Crystal; Space group; Theory; P type limit above valence band [eV]; N type limit below conduction band [eV]
Ag2CdSnSe3S; Cm; r²SCAN+rVV10 with HSE06 band edges; 0.24; -0.01
SrBe2N2; I4/mcm; r²SCAN with HSE06 band edges; 0.39; -0.96